Computed values

1. intermetallic BaPd2Au4 (space group I4/mmm): DFT (PBEsol) formation energy -0.37 eV/atom
2. In4Ge2TeS (space group I-4): SOGGA formation energy -0.10 eV/atom